Computed values

| Formula | System | Theory | E_surf [J/m^2] |
|---|---|---|---|
| L21 Co2FeGe | (111) slab | DFT (r2SCAN) | 2.36 |